Simulation summary

bulk CdTe (F-43m) in which 6.25% of the tellurium sites are occupied by iodine (impurity density 9.0×10²⁰ cm⁻³), periodic dopant array, charge state q = 0, cell fixed to the undoped r2SCAN+rVV10 lattice, no SOC; TASK on r2SCAN geometries (remark: the same calculation in HSE06 missed its lab check); computed change in E_g on adding as many electrons to the undoped host in jellium: -0.057 eV
non-crystalline In2O3, O atom (bonded to 3 In at 2.04 to 2.11 Å) (the higher in coupling of 2 such), undefected host, quenched structure no. 5; r2SCAN with semicore states (remark: such values missed their lab check; a learned potential made the glass); ¹⁷O quadrupole coupling C_Q (eQV_zz/h): 5.32 MHz